First-principles data

- hydroxylated m-ZrO2(-111) at a bridging OH coverage of 4.5 nm⁻², surface Zr atom (bonded to 6 O, and to Cl of the adsorbate; 1.5 Å below the adsorbate-free surface's top heavy atom; one of 2 alike) beside reacted PCl3 (split into ClP (on O) and 2 × Cl (on Zr)), adsorption density 0.75 nm⁻²: r²SCAN ΔSCF on r²SCAN+rVV10 geometries (remark: its lab check passed, but had no case like this; its calibration, in a metal, may not carry over; other products may be lower; less sure for a transition metal in a compound) core-level Zr 3d5/2 binding energy (from the vacuum level of the adsorbate-free surface, calibrated to one measured line) 186.27 eV